complex of one oxygen vacancy and 2 fluorine atoms near the a-Al$_{2}$O$_{3}$/a-InGaZnO$_{4}$ interface, 6.6 Å into the amorphous InGaZnO4 from interface 2 / r²SCAN (remark: one site in one model; a lower structure may be missing; not checked against measurements) / binding energy of 2 F atoms relative to separate interstitials 6.3 Å into amorphous InGaZnO$_{4}$ (positive if bound), Fermi level at the amorphous InGaZnO$_{4}$ valence-band edge 1.86 eV